When gaseous ZrCl(OMe)2⁻ (singlet, anion of: chlorodimethoxozirconium) is calculated with ωB97X-D3(BJ), the Hirshfeld charge q(Zr) is 0.06 e, the Hirshfeld charge q(Cl) is -0.38 e and the partial charge on each coordinated methoxy group in the Hirshfeld scheme is -0.34 e.
We ran ωB97X-D3(BJ) on gaseous ZrCp2⁻ (quartet, anion of: bis(cyclopentadienyl)zirconium) and found that its Hirshfeld charge q(Zr) is -0.02 e, its Hirshfeld group charge q(Cp) per ligand is -0.49 e, its Zr Hirshfeld spin population is 2.06 and its Hirshfeld spin population on each cyclopentadienyl ligand is 0.47.